First-principles data

Calculations on 1T-tantalum disulfide (P-3m1, no. 164) with r²SCAN yield an enthalpy of formation of -1.18 eV per atom. Experiment gives TaS2 (phase not stated) a formation enthalpy of -84.6 kcal/mol, or -1.22 eV/atom (298 K).
Calculations on LiVWO6 (Cm) with HSE yield a computed minimum direct band gap of 4.42 eV.